optPBE-vdW predicts that 3R graphite (C) (under 1.5 GPa pressure) (remark: doubtful: the k-mesh, or the interpolation on it, may be too coarse; without LO-TO splitting) has a maximum zone-center phonon frequency (no LO-TO splitting) of 1548 cm^-1. As measured, C (diamond, Fd-3m) at ambient pressure has a highest zone-centre phonon of 1332 cm⁻¹ (single crystal, Raman).

GGA-PBEsol gives Hf3Ni [P4/mmm] (remark: without LO-TO splitting) a maximum zone-center phonon frequency (no LO-TO splitting) of 156 cm^-1.